Computed values

OH-terminated α-cristobalite SiO2(101) with 4.9 single Si-OH groups per nm², band of the Mo-Cl stretch of Cl bonded to Mo (mixed with the skeletal bend at Mo bonded to three Cl and two O; one mode per cell) at the reacting site before the step O-MoOCl3* + H2S → O-MoOCl2(SH)* + HCl (earlier: MoOCl4 binds at O-H and loses Cl as HCl), 1.6 nm² cell
functional: rev-vdW-DF2
remark: not checked against measurements; less sure, as it couples to atoms that were held
infrared intensity (per cell, field normal to the surface): 1.2 km/mol